{"formula": "amorphous InGaZnO4 (cooled at 3 K/ps)", "case": "O atom (of a hydroxyl; neighbours Ga at 2.03 Å (which has 5 O), In at 2.26 Å (6 O), Zn at 2.38 Å (5 O); H at 0.968 Å; 0.97 Å from the defect) at interstitial H (charge +1; as a hydroxyl; nearest metals Ga at 2.5 Å, Zn at 2.7 Å, Zn at 2.7 Å, In at 2.8 Å and Zn at 2.8 Å)", "xc": "LAK with a full core hole on r2SCAN geometries", "remark": "such values missed their lab check; a learned potential made the glass", "defect-induced shift of the same atom's O K-edge onset [eV]": 0.97, "O K-edge XAS centroid shift vs. the same atom in the defect-free structure [eV]": 0.42}